DFT results

MACE-MPA-0 (machine-learned potential) run on monoclinic ordered Cd₀.₂₅Zn₀.₇₅O (Cm, #8), (010) face, 6.6 Å thick layer finished: surface energy γ = 0.75 J/m^2
HSE06 hybrid DFT run on boron nitride (BN), isolated sheet finished: electron affinity (EA) = 0.95 eV